With r2SCAN, we obtain for Bi2Si2O7 in C2/m, No. 12 (P = 3 GPa) (remark: without LO-TO splitting) a maximum zone-center phonon frequency (no LO-TO splitting) of 1048 cm^-1.
With PBEsol, we obtain for Ga4B2As5Sb in P3m1, No. 156 (remark: without LO-TO splitting) a maximum zone-center phonon frequency (no LO-TO splitting) of 595 cm^-1.